amorphous Sc2O3, one N2 molecule, at one cell's bottleneck, in a ring of 4 Sc and 4 O atoms, centred 0.56 Å from the nearest atom of the undisturbed glass, closest contact N to Sc 2.19 Å / PBE0-D3(BJ) on r2SCAN+rVV10 geometries (remark: not checked against measurements; a learned potential made the glass; bonds of the glass change; for the intact gas, which may also react with the glass; a lower path may be missing) / activation energy for permeation, from the gas phase to the top of the easiest path through the glass 4.41 eV / Ea for diffusion (highest transition state on the easiest route through the glass vs. the most stable site) 2.32 eV
gas-phase adduct of Ta(CH₃O)₃Cl₂ with CH₃OH preceding protonolysis to Ta(CH₃O)₄Cl and HCl, singlet state / PW6B95-D3(BJ)//ωB97X-D3(BJ) (remark: not checked against measurements) / enthalpy at 298 K with respect to the infinitely separated reactants -72.0 kJ/mol
AlN(0001) with a 3:4 ratio of adsorbed F to top-layer Al, surface F atom (bonded to Al, and to Al of the adsorbate; 0.1 Å below the adsorbate-free surface's top heavy atom) beside intact adsorbed AlMe3, surface concentration Γ = 1.00 nm⁻² / r2SCAN+rVV10 (remark: the slab has an unscreened polarization field; a bond of the surface opens) / d_F-Al 1.76 angstrom / F–Al(ads) bond length 1.79 angstrom
amorphous oxide of Ga and Zn in the atomic ratio 1:5, O atom (neighbours Ga at 1.83 Å (which has 4 O), Ga at 1.84 Å (4 O), Zn at 1.96 Å (4 O)), sample 4, generated by quenching, no defect introduced, smeared by 1 eV, energy axis anchored to the peak position measured for ZnO / r2SCAN with a full core hole (remark: not checked against measurements; a learned potential made the glass) / X-ray absorption cross-section σ at O K-edge peak 1 of 3 0.72 Mb / X-ray absorption cross-section σ at the 2nd of 3 O K-edge peaks 1.37 Mb / oxygen K-edge X-ray absorption cross section at peak 3 of 3 0.53 Mb